Simulation summary

InGaN2 in P3m1 (-1% biaxial strain in the (0001) plane) was studied in PET-OMat-S (machine-learned potential), where its volume per atom equals 13.7 Å3/atom.
Within DFT (LDA), CuPt-ordered GaP₀.₅As₀.₅ in R3m is found to have a volume per atom of 20.9 Å3/atom.
Within DFT-PBEsol, orthorhombic MnO₄Ti in Cmmm is found to have a volume per atom of 9.8 Å3/atom.
tetragonal NbO₆Sr₂Zr in I4/m was studied in DFT-PBEsol, where its volume per atom equals 13.3 Å3/atom.